## ZnCdO₂ (No. 156)
RPBE results
volume: 15 Å³/atom

## InScN₂ (No. 156)
LAK results
volume: 15 Å³/atom